At the rev-vdW-DF2 level, β′-molybdic oxide (#14) shows a maximum phonon frequency without non-analytical term correction (NAC) of 1005 cm^-1, a ZPE of 0.074 eV atom⁻¹ and a vibrational contribution to the molar entropy at 298 K, per mole of formula units of 75.2 J/(mol K).
According to rev-vdW-DF2, vanadium diphosphide (VP2) (#12) has a maximum phonon frequency without non-analytical term correction (NAC) of 462 cm^-1, a ZPE of 0.056 eV atom⁻¹ and a vibrational contribution to the molar entropy at 298 K, per mole of formula units of 56.7 J/(mol K).
At the rev-vdW-DF2 level, ditantalum silicide (Ta2Si) (#140) shows a maximum phonon frequency without non-analytical term correction (NAC) of 436 cm^-1, a ZPE of 0.039 eV atom⁻¹ and a vibrational contribution to the molar entropy at 298 K, per mole of formula units of 90.3 J/(mol K).
At the rev-vdW-DF2 level, rock-salt ZrN (Fm-3m) shows a maximum phonon frequency without non-analytical term correction (NAC) of 500 cm^-1, a ZPE of 0.061 eV atom⁻¹ and a vibrational contribution to the molar entropy at 298 K, per mole of formula units of 39.2 J/(mol K).
According to rev-vdW-DF2, dihafnium silicide (Hf2Si) (#140) has a maximum phonon frequency without non-analytical term correction (NAC) of 340 cm^-1, a ZPE of 0.035 eV atom⁻¹ and a vibrational contribution to the molar entropy at 298 K, per mole of formula units of 95.7 J/(mol K).
According to rev-vdW-DF2, Ir3Si4 (#62) has a maximum phonon frequency without non-analytical term correction (NAC) of 482 cm^-1, a ZPE of 0.046 eV atom⁻¹ and a vibrational contribution to the molar entropy at 298 K, per mole of formula units of 184.2 J/(mol K).
According to rev-vdW-DF2, Ti3B4 (#71) has a maximum phonon frequency without non-analytical term correction (NAC) of 831 cm^-1, a ZPE of 0.088 eV atom⁻¹ and a vibrational contribution to the molar entropy at 298 K, per mole of formula units of 82.1 J/(mol K).
According to rev-vdW-DF2, Cu9Al4 (#215) has a maximum phonon frequency without non-analytical term correction (NAC) of 341 cm^-1, a ZPE of 0.034 eV atom⁻¹ and a vibrational contribution to the molar entropy at 298 K, per mole of formula units of 413.4 J/(mol K).
According to rev-vdW-DF2, FeB-type titanium monosilicide (#62) has a maximum phonon frequency without non-analytical term correction (NAC) of 451 cm^-1, a ZPE of 0.054 eV atom⁻¹ and a vibrational contribution to the molar entropy at 298 K, per mole of formula units of 40.8 J/(mol K).
At the rev-vdW-DF2 level, Zr3O (#167) shows a maximum phonon frequency without non-analytical term correction (NAC) of 441 cm^-1, a ZPE of 0.042 eV atom⁻¹ and a vibrational contribution to the molar entropy at 298 K, per mole of formula units of 110.1 J/(mol K).
At the rev-vdW-DF2 level, V3B4 (#71) shows a maximum phonon frequency without non-analytical term correction (NAC) of 907 cm^-1, a ZPE of 0.092 eV atom⁻¹ and a vibrational contribution to the molar entropy at 298 K, per mole of formula units of 78.6 J/(mol K).
At the rev-vdW-DF2 level, Nb3Br8 (R-3m) (remark: open d shells are described poorly without a U) shows a maximum phonon frequency without non-analytical term correction (NAC) of 301 cm^-1, a ZPE of 0.028 eV atom⁻¹ and a vibrational contribution to the molar entropy at 298 K, per mole of formula units of 398.2 J/(mol K).
According to rev-vdW-DF2, zinc-blende BP (F-43m) has a maximum phonon frequency without non-analytical term correction (NAC) of 801 cm^-1, a ZPE of 0.100 eV atom⁻¹ and a vibrational contribution to the molar entropy at 298 K, per mole of formula units of 20.1 J/(mol K).
At the rev-vdW-DF2 level, o-trizirconium tetranitride shows a maximum phonon frequency without non-analytical term correction (NAC) of 762 cm^-1, a ZPE of 0.067 eV atom⁻¹ and a vibrational contribution to the molar entropy at 298 K, per mole of formula units of 130.6 J/(mol K).
According to rev-vdW-DF2, zirconium(III) iodide (ZrI3) (#193) (remark: has imaginary modes) has a maximum phonon frequency without non-analytical term correction (NAC) of 197 cm^-1, a ZPE of 0.018 eV atom⁻¹ and a vibrational contribution to the molar entropy at 298 K, per mole of formula units of 195.6 J/(mol K).
According to rev-vdW-DF2, Sc5Cl8 (C2/m) (remark: has imaginary modes; open d shells are described poorly without a U) has a maximum phonon frequency without non-analytical term correction (NAC) of 360 cm^-1, a ZPE of 0.034 eV atom⁻¹ and a vibrational contribution to the molar entropy at 298 K, per mole of formula units of 421.2 J/(mol K).